Task: estimate the r²SCAN+D4 result for the (100) surface of Ag4Ta7VF48 [P1].
Answer: surface energy 0.09 J/m^2

Task: estimate the r²SCAN+rVV10 result for a (3-1-21) slab of K2Ca2(CO3)3 [R3, No. 146] (remark: perhaps lowered by a distortion).
Answer: surface energy 0.79 J/m^2

Task: estimate the r²SCAN+rVV10 result for a (11-1) slab of PdIn32As7P24 [Cm, No. 8].
Answer: surface energy 0.79 J/m^2

Q: What does r2SCAN meta-GGA give for the (20-1) surface of La2IrGe2 [C2/m]?
A: The surface energy is 0.70 J/m^2.

Q: What does r2SCAN meta-GGA give for a (001) slab of CaRh2O4 [Pnma, No. 62]?
A: The surface energy is 1.67 J/m^2.

Task: estimate the r2SCAN meta-GGA result for a (0001) slab of Ba4H6O [P6_3mc, No. 186].
Answer: surface energy 0.40 J/m^2

Task: estimate the r²SCAN+rVV10 result for a (10-1) slab of titanium tritelluride (TiTe3) [P2_1/m, No. 11].
Answer: surface energy 0.25 J/m^2

Task: estimate the r2SCAN meta-GGA result for a (102) slab of Cu2MgSiTe4 [I-42m, No. 121].
Answer: surface energy 0.40 J/m^2

Task: estimate the r2SCAN meta-GGA result for a (1-11) slab of SrCa7Zn24O32 [P1, No. 1].
Answer: surface energy 0.77 J/m^2

Task: estimate the DFT (PBEsol) result for a (210) slab of Ta3B2 [P4/mbm, No. 127].
Answer: surface energy 3.71 J/m^2

Task: estimate the r2SCAN meta-GGA result for a (110) slab of Nb7InGa24 [P4/mmm, No. 123].
Answer: surface energy 1.03 J/m^2

Q: What does r2SCAN meta-GGA give for the (11-23) surface of Pr2Co15Al2 [R-3m]?
A: The surface energy is 1.83 J/m^2.